{"formula": "monoclinic HfO2", "case": "barium substituting for hafnium neighboring the oxygen vacancy, charge +1, spin 1/2, on the O site with 3 Hf at a mean 2.08 Å, about C1 symmetry, nucleus: Hf with 7 O at 2.02 to 2.32 Å, 4.81 Å from the atom with the most spin", "xc": "DD-PBE0 on HSE06 geometries", "remark": "this charge is never the stable one; the isotropic part lacks core polarization", "Hf-177 isotropic HFCC [MHz]": -0.71, "¹⁷⁷Hf anisotropic hyperfine parameter b (A∥ = a + 2b) [MHz]": 0.05}